DFT results

## half-Heusler TiRhSb
HSE06 results
calculated minimum vertical band gap: 2.405 eV
reciprocal of the direction-averaged inverse hole effective mass: 0.592 m₀

## RbMg3ZnPAs2 (Pmm2)
HSE06 results
calculated minimum vertical band gap: 1.833 eV

## GeSi₃ (No. 59), (001) in-plane biaxial strain of +1.5%
TASK results
calculated minimum vertical band gap: 1.000 eV

## Ba3In2O6 (I4/mmm), +2% uniaxial strain along [110]
r2SCAN+D3(BJ) results
calculated minimum vertical band gap: 1.817 eV